Computed values

We ran RPBE on a single C adatom on the Os(0001) surface (remark: the same calculation in r2SCAN+rVV10 missed its lab check on barriers) and found that its activation energy for adatom hopping along the easiest direction is 0.845 eV.